{"compound": "VTe2", "space_group": "P-3m1", "method": "rVV10", "mass per unit volume [g/cm³]": 6.374, "mean NN distance [Å]": 2.742, "cell length a [Å]": 3.752, "c lattice constant [Å]": 6.542, "average distance d_avg from V to the 6 nearest atoms [Å]": 2.742, "experimental value": "a = 3.689, c = 6.405 Å (CdI2 type)"}
{"compound": "CaYSeS", "space_group": "P4/mmm", "system": "1 + 1 superlattice", "method": "r2SCAN", "mass per unit volume [g/cm³]": 4.298, "mean NN distance [Å]": 2.846, "cell length a [Å]": 4.025, "c lattice constant [Å]": 5.723, "average distance d_avg from Se to the 6 nearest atoms [Å]": 2.851, "average distance d_avg from S to the 6 nearest atoms [Å]": 2.851}
{"compound": "Ba-Sr-Ni compound BaSrNi6", "space_group": "R-3m", "system": "2 + 2 superlattice", "method": "PBEsol", "mass per unit volume [g/cm³]": 6.611, "mean NN distance [Å]": 2.467, "cell length a [Å]": 4.040, "c lattice constant [Å]": 61.52}
{"compound": "InGaAs2", "space_group": "P3m1", "system": "2 + 2 superlattice", "method": "r2SCAN", "mass per unit volume [g/cm³]": 5.420, "mean NN distance [Å]": 2.519, "cell length a [Å]": 4.151, "c lattice constant [Å]": 13.73, "average distance d_avg from In to the 4 nearest atoms [Å]": 2.603, "average distance d_avg from Ga to the 4 nearest atoms [Å]": 2.506}
{"compound": "Y-Ni-Au compound Y2Ni2Au", "space_group": "Cmmm", "method": "r2SCAN", "mass per unit volume [g/cm³]": 8.583, "mean NN distance [Å]": 2.605, "cell length a [Å]": 3.802, "cell length b [Å]": 13.59, "c lattice constant [Å]": 3.685, "average distance d_avg from Y to the 10 nearest atoms [Å]": 2.990}
{"compound": "NbSeS", "space_group": "R3m", "system": "4 + 4 superlattice", "method": "r²SCAN+D3(BJ)", "mass per unit volume [g/cm³]": 5.465, "mean NN distance [Å]": 2.535, "cell length a [Å]": 3.393, "c lattice constant [Å]": 74.58, "average distance d_avg from Se to the 3 nearest atoms [Å]": 2.585, "average distance d_avg from S to the 3 nearest atoms [Å]": 2.487}
{"compound": "VCrB2 (vanadium chromium boride)", "space_group": "C2/m", "system": "4 + 4 superlattice", "method": "r2SCAN", "mass per unit volume [g/cm³]": 6.015, "mean NN distance [Å]": 1.971, "cell length a [Å]": 7.919, "cell length b [Å]": 2.972, "c lattice constant [Å]": 11.69, "angle β between the conventional lattice vectors a and c [degrees]": 90.05}
{"compound": "AgInS2", "space_group": "R3m", "method": "r2SCAN", "mass per unit volume [g/cm³]": 4.795, "mean NN distance [Å]": 2.459, "cell length a [Å]": 4.146, "c lattice constant [Å]": 20.02, "average distance d_avg from S to the 4 nearest atoms [Å]": 2.532, "experimental value": "AgInS2 (chalcopyrite, I-42d): density 5 g/cm³ (low-temperature form)"}
{"compound": "Zr2HfGeO8", "space_group": "I-4", "system": "1 + 1 superlattice", "method": "r2SCAN", "mass per unit volume [g/cm³]": 7.120, "mean NN distance [Å]": 1.937, "cell length a [Å]": 5.001, "c lattice constant [Å]": 10.47, "average distance d_avg from Ge to the 4 nearest atoms [Å]": 1.779}
{"compound": "Ti-Al-Sn compound Ti6AlSn", "space_group": "P-6m2", "system": "1 + 1 superlattice", "method": "r2SCAN", "mass per unit volume [g/cm³]": 5.205, "mean NN distance [Å]": 2.881, "cell length a [Å]": 5.826, "c lattice constant [Å]": 4.698, "average distance d_avg from Al to the 12 nearest atoms [Å]": 2.894, "average distance d_avg from Sn to the 12 nearest atoms [Å]": 2.902}
{"compound": "Cs2Al2BiAsH2", "space_group": "P3m1", "system": "2 + 2 superlattice", "method": "HSE06", "mass per unit volume [g/cm³]": 4.564, "mean NN distance [Å]": 2.194, "cell length a [Å]": 4.354, "c lattice constant [Å]": 26.84, "average distance d_avg from Bi to the 3 nearest atoms [Å]": 2.705, "average distance d_avg from As to the 3 nearest atoms [Å]": 2.600}
{"compound": "MnCdSe2 (manganese cadmium selenide)", "space_group": "P-3m1", "system": "3 + 3 superlattice", "method": "PBEsol", "remark": "not the ground state", "mass per unit volume [g/cm³]": 6.636, "mean NN distance [Å]": 2.703, "cell length a [Å]": 3.887, "c lattice constant [Å]": 18.67, "average distance d_avg from Cd to the 6 nearest atoms [Å]": 2.820, "average distance d_avg from Mn to the 6 nearest atoms [Å]": 2.647}